At the PET-OMat-S (machine-learned potential) level, orthorhombic Al₂Ni₃Pt₃ in #47 (+2.4% biaxial strain in the (001) plane) shows an E(ε) − E(0) of 10.30 meV atom⁻¹ and a mean in-plane normal stress in the tension-positive convention of 4.817 GPa. According to GFN1-xTB (tight binding), cubic aluminum monophosphide (+1.6% uniaxial strain along [110]) has an E(ε) − E(0) of 1.616 meV atom⁻¹ and a uniaxial normal stress (compression negative) of 1.485 GPa. According to rigid-ion Morse (force field), orthorhombic zirconium titanate in #65 (-1% biaxial strain in the (001) plane) has an E(ε) − E(0) of 3.438 meV atom⁻¹ and a mean in-plane normal stress in the tension-positive convention of -4.807 GPa. At the PBEsol level, tetragonal barium titanium oxide in #99 (+2.4% biaxial strain in the (100) plane) shows an E(ε) − E(0) of 9.882 meV atom⁻¹ and a mean in-plane normal stress in the tension-positive convention of 4.823 GPa. At the PBEsol level, monoclinic HgPtO₂ in #14 (-2% uniaxial strain along [010]) shows an E(ε) − E(0) of 0.720 meV atom⁻¹ and a uniaxial normal stress (compression negative) of -0.723 GPa. According to CHGNet 0.3.0 (machine-learned potential), orthorhombic NiTiSi₂ in #31 (+1.6% biaxial strain in the (001) plane) has an E(ε) − E(0) of 2.607 meV atom⁻¹ and a mean in-plane normal stress in the tension-positive convention of 1.696 GPa. At the PBEsol level, cubic ZnBa₂TeO₆ in #225 (+2% biaxial strain in the (001) plane) shows an E(ε) − E(0) of 4.135 meV atom⁻¹ and a mean in-plane normal stress in the tension-positive convention of 2.448 GPa. At the PET-MAD-S 1.6 (machine-learned potential) level, orthorhombic Ti₃ScC₄ in #65 (-1.5% biaxial strain in the (010) plane) shows an E(ε) − E(0) of 7.919 meV atom⁻¹ and a mean in-plane normal stress in the tension-positive convention of -8.211 GPa. According to AM05, tetragonal PbTiO3 in P4mm (+0.8% uniaxial strain along [110]) (remark: doubtful: it relaxed to a cell whose proportions differ from the given one's by over 8%) has an E(ε) − E(0) of 0.421 meV atom⁻¹ and a uniaxial normal stress (compression negative) of 1.173 GPa. At the PBEsol level, monoclinic Ag₆GeCrS₈ in #6 (+2% biaxial strain in the (010) plane, other dimensions held) shows an E(ε) − E(0) of 7.727 meV atom⁻¹ and a mean in-plane normal stress in the tension-positive convention of 2.795 GPa. According to PBE, cubic perovskite barium zirconium oxide (+2.4% biaxial strain in the (110) plane, other dimensions held) has an E(ε) − E(0) of 17.91 meV atom⁻¹ and a mean in-plane normal stress in the tension-positive convention of 7.628 GPa. At the PBEsol level, monoclinic Nb₄LiNa₃O₁₂ in #5 (+1.5% biaxial strain in the (001) plane, other dimensions held) shows an E(ε) − E(0) of 4.711 meV atom⁻¹ and a mean in-plane normal stress in the tension-positive convention of 3.662 GPa. At the PBEsol level, trigonal C₃Si in #156 (+1.2% shear strain between [0001] and [1-100]) shows an E(ε) − E(0) of 0.729 meV atom⁻¹ and a τ_shear of 2.422 GPa. According to PBE, Ta2O5 in Pmm2 (+2% biaxial strain in the (001) plane) has an E(ε) − E(0) of 11.29 meV atom⁻¹ and a mean in-plane normal stress in the tension-positive convention of 7.621 GPa. At the PBE level, Nb3WO8 in P2/m (-2% uniaxial strain along [010]) (remark: doubtful) shows an E(ε) − E(0) of 3.904 meV atom⁻¹. At the PBE level, monoclinic Nb₂YLaO₈ in #5 (+4.5% shear strain between [100] and [010]) shows an E(ε) − E(0) of 2.529 meV atom⁻¹ and a τ_shear of 1.326 GPa. According to SevenNet-0 (machine-learned potential), orthorhombic Al₈SrBa in #65 (-1.6% uniaxial strain along [100]) has an E(ε) − E(0) of 0.479 meV atom⁻¹ and a uniaxial normal stress (compression negative) of -0.420 GPa. According to PBE, orthorhombic CuAgNa₂O₄ in #38 (+1.5% biaxial strain in the (100) plane, other dimensions held) has an E(ε) − E(0) of 1.433 meV atom⁻¹ and a mean in-plane normal stress in the tension-positive convention of 1.282 GPa. At the PET-OMAD-S+D3(BJ) (machine-learned potential) level, wurtzite magnesium telluride (+4.5% biaxial strain in the (10-10) plane) shows an E(ε) − E(0) of 20.32 meV atom⁻¹ and a mean in-plane normal stress in the tension-positive convention of 2.264 GPa. At the PBEsol level, T1-phase sodium metaniobate (-4.5% biaxial strain in the (001) plane) shows an E(ε) − E(0) of 46.06 meV atom⁻¹ and a mean in-plane normal stress in the tension-positive convention of -14.90 GPa. At the PBEsol level, Mg3SeTe2 in Imm2 (-1.5% uniaxial strain along [100]) shows an E(ε) − E(0) of 0.825 meV atom⁻¹ and a uniaxial normal stress (compression negative) of -0.568 GPa. According to r2SCAN, trigonal Sn₇Si in #156 (+1.5% biaxial strain in the (10-10) plane, other dimensions held) has an E(ε) − E(0) of 5.137 meV atom⁻¹ and a mean in-plane normal stress in the tension-positive convention of 1.565 GPa. According to PBE, orthorhombic hafnium dioxide in #29 (-2.4% uniaxial strain along [010], other dimensions held) has an E(ε) − E(0) of 8.599 meV atom⁻¹ and a uniaxial normal stress (compression negative) of -9.580 GPa. At the PET-OMAD-S (machine-learned potential) level, orthorhombic Mg₂HgCdSe₄ in #25 (+1.5% shear strain between [010] and [100]) shows an E(ε) − E(0) of 0.160 meV atom⁻¹ and a τ_shear of 0.122 GPa.